Calculated properties

[r2SCAN+rVV10] Cu2CdGeTe2Se2 (Fmm2): axial strain ε_a (%) at a volume strain of 1% = 0.31, percent change in lattice parameter b per 1% change in volume = 0.31, Δc/c_0 in percent at a ΔV/V_0 of 1% = 0.38
[r2SCAN+U] cubic RbNiF₃ (No. 221): one-dimensional rms displacement of Rb atoms at 298 K = 0.095 Å, one-dimensional rms displacement of Ni atoms at 298 K = 0.070 Å, one-dimensional rms displacement of F atoms at 298 K = 0.098 Å